Simulation summary

According to r2SCAN meta-GGA, YTiNO2 (I2_12_12_1, orthorhombic) has a V/N of 11.5 Å^3/atom.

According to HSE06 hybrid DFT, Lu2Si2O7 (C2/m) (at 3 GPa) has a conduction-band effective mass of 0.47 m_e.

At the MACE-MPA-0 (machine-learned potential) level, Nb3Ru2Mo4 (P-3m1, trigonal) shows a V/N of 16.1 Å^3/atom.

At the r²SCAN-L level, Y4PdPtAl2 (Pmm2) (remark: doubtful: it includes the strain energy of another functional's geometry) shows a formation energy per atom of -0.76 eV per atom.

According to DFT (PBEsol), AlB5N6 (P3m1, trigonal) (under 6 GPa pressure) has a lowest zone-centre optic mode frequency (negative when imaginary) of 152.1 cm^-1, a one-third of the trace of the high-frequency dielectric tensor of 4.832, a n_avg (long-wavelength limit, mean over directions) of 2.198 and a birefringence (ne − no) of 0.051.

According to DFT (PBEsol), In6Ga2N (Fm-3m, cubic) has a lowest zone-centre optic mode frequency (negative when imaginary) of -40.93 cm^-1.

According to DFT (PBEsol), Co3Ni5 (P4/mmm, tetragonal) has a mass per unit volume of 9.415 g/cc, an average nearest-neighbor distance ⟨dNN⟩ of 2.434 Å, a lattice parameter along the a axis of 2.436 Å, a c-axis length of 13.98 Å and a ⟨d⟩ from the Ni site to its 12 NNs of 2.451 Å.

According to r2SCAN meta-GGA, Mn16SnGe (C2/m) (+3.6% uniaxial strain along [010]) has an elastic strain energy of 9.717 meV per atom and a longitudinal stress in uniaxial tension (+) or compression (−) of 7.449 GPa.

According to WC, Hf3PdSi3 (C2/m, monoclinic) has an electronic density of states near the Fermi level (within about 0.4 eV) of 0.416 states/eV per atom.

According to PET-OMat-S (machine-learned potential), Rh2Pt2Cu3 (C2/m, monoclinic) has a lowest zone-centre optic mode frequency (negative when imaginary) of 99.35 cm^-1.

At the r2SCAN meta-GGA level, Sc4CSb2 (I4/mmm) shows a calculated energy gap of 0.00 eV.

At the DD-r²SCANH level, reidite (zirconium silicate) (under 8 GPa pressure) shows a strong-absorption edge at α = 10 × 10⁴ cm⁻¹ of 7.197 eV, a reflectance at 589 nm of 9.809 %, a refractive index at 589 nm of 1.912, a k (589 nm) of 0.000, a refractive index at 193 nm of 2.192 and a k (193 nm) of 0.000. As measured, ZrSiO4 (zircon, I41/amd) at ambient pressure has a refractive index of 1.923 (white light).